| Crystal | Theory | Remark | Result |
|---|---|---|---|
| the reaction OH* → H* + O* on Mo(110) | RPBE//rev-vdW-DF2 | - | activation barrier from the adsorbed reactant 0.64 eV |
| dissociation of adsorbed CH3CHNHCH3 into adsorbed CH3CNHCH3 and H on Rh(111) | RPBE//rev-vdW-DF2 | - | activation barrier from the adsorbed reactant 0.63 eV |
| the reaction cyclo[CH(SiCl3)CHCHCHCH]* → cyclo[CH(SiCl2)CHCHCHCH]* + Cl* on Si-terminated tetragonal MoSi2(112) | r²SCAN+rVV10//rev-vdW-DF2 | the same calculation in rev-vdW-DF2 missed its lab check | activation barrier from the adsorbed reactant 1.90 eV; energy of the transition state relative to the gas-phase reactant -0.11 eV |
| dissociation of adsorbed SiClI2 into adsorbed SiClI and adsorbed I on the Ru/Si-terminated (110) surface of CsCl-type RuSi | rev-vdW-DF2 | this method missed its lab check | activation barrier from the adsorbed reactant 0.47 eV |
| surface reaction CH3C(C)C(C)(CH3)O_ads → CH3C(C)C(CH3)O_ads + C_ads over Ru(0001) | optB88-vdW//rev-vdW-DF2 | the same calculation in rev-vdW-DF2 missed its lab check | activation barrier from the adsorbed reactant 0.74 eV |
| loss of one H atom from adsorbed CH3CCH2 to the surface, forming CH3CCH* and H*, on Si-terminated TiSi2 (C54) (111) | rev-vdW-DF2 | this method missed its lab check | activation barrier from the adsorbed reactant 0.63 eV |
| splitting of chemisorbed SiBr3I into adsorbed SiBr2I and a bromine adatom on Si-terminated Mo3Si(110) | RPBE//rev-vdW-DF2 | DFT didn't follow the whole path; the reactant is unbound in this method, so this means little | activation barrier from the adsorbed reactant 0.08 eV |
| dissociation of adsorbed IrCl(CO)3 into adsorbed Ir(CO)3 and Cl on Ir(111) | r²SCAN+rVV10//rev-vdW-DF2 | the same calculation in rev-vdW-DF2 missed its lab check; it probably has a faster way to split | activation barrier from the adsorbed reactant 0.19 eV; energy of the transition state relative to the gas-phase reactant -3.76 eV |
| reaction cyclo[CH(SiCl2)CHCHCHCH]* → cyclo[CH(SiCl)CHCHCHCH]* + Cl* on Si-terminated TiSi(210) (axes b < c < a) | rev-vdW-DF2 | this method missed its lab check | activation barrier from the adsorbed reactant 0.12 eV |
| the reaction CH3N(CH2)CCH2* → CH2CN(CH2)CH2* + H* on Si-terminated NiSi2(111) | rev-vdW-DF2 | this method missed its lab check; the barrier may be too low, as DFT didn't follow the whole path | activation barrier from the adsorbed reactant 0.90 eV |